Ir2Nb [C2/m, #12] by DFT-LDA => volume 14.8 Å3/atom
CuGaTeS [Cc], -1% biaxial strain in the (001) plane by DFT (r2SCAN) => volume 22.4 Å3/atom
S2SeSn4Te [R3m, #160] by DFT (PBEsol) => volume 26.0 Å3/atom
LiSbSe2 [R-3m] by revPBE0 => volume 23.3 Å3/atom
SrCaHf2O6 [P4/mmm] by DFT (PBEsol) => volume 13.8 Å3/atom
AgLaSSrTe2 [Cmcm, #63] by DFT (r2SCAN) => volume 29.9 Å3/atom
NbNi2 [I4/mmm, #139] by DFT (PBEsol) => volume 12.8 Å3/atom
Co3IrPt [R3m, #160] by DFT (PBEsol) => volume 12.4 Å3/atom